DFT results

HSE06+D3 run on ScFBrI [No. 160] finished: lowest ω_opt(Γ) (< 0 if imaginary) = 78.32 1/cm
evGW@r²SCAN run on KLaTl2I6 [R3] finished: calculated lowest direct band-gap energy E_dir = 5.619 eV
RPA@r²SCAN run on half-Heusler MgPtSn finished: formation energy from the elements = -0.7 eV atom⁻¹
rMS-RPBEl run on BiAlPAs [No. 115] finished: formation energy from the elements = 0.0 eV atom⁻¹
SevenNet-l3i5 (machine-learned potential) run on ScCoH₆ (scandium cobalt hydride) [No. 166] finished: lowest ω_opt(Γ) (< 0 if imaginary) = 113.4 1/cm
HSE run on Nb-V-W compound NbVW₂ [No. 216] finished: cell volume per atom = 16 Å³ per atom
r²SCAN+D3(BJ)-ATM run on Mg5S4Te [I-4m2], +1% biaxial strain in the (001) plane (remark: without LO-TO splitting) finished: maximum zone-center phonon frequency (no LO-TO splitting) = 387 1/cm
PET-OMAD-S (machine-learned potential) run on TiSi3C4 [P3m1], +1.6% uniaxial strain along [0001] finished: E_strained − E_unstrained = 3.571 meV per atom, uniaxial stress (tension positive) = 6.319 GPa
PET-OMat-S (machine-learned potential) run on Mg-Zn compound MgZn₈ [No. 139] finished: bulk elastic modulus = 65 GPa
GGA-PBEsol run on CaAlGaPo₄ [No. 23] finished: cell volume per atom = 32 Å³ per atom
MACE-MPA-0 (machine-learned potential) run on gamma′-Ni3Al [Pm-3m], -0.8% biaxial strain in the (001) plane finished: cell volume per atom = 11 Å³ per atom
r²SCAN+rVV10 run on Mn2Fe2Ni [I4mm], +0.5% uniaxial strain along [001] finished: magnetization M = 2.8 Bohr magnetons per atom
GFN1-xTB (tight binding) run on Nb-Au compound Nb₈Au [No. 139] (remark: without LO-TO splitting) finished: maximum zone-center phonon frequency (no LO-TO splitting) = 199 1/cm
r²SCAN run on wurtzite gallium antimonide finished: cell volume per atom = 29 Å³ per atom
GGA-PBEsol run on K₂CaCdBiSb [No. 24] finished: formation energy from the elements = -0.6 eV atom⁻¹
WC run on SrAs₃ (strontium triarsenide) [No. 12], with the lattice vectors of BaAs₃ finished: electronic density of states near the Fermi level (within about 0.2 eV) = 0.120 states/eV per atom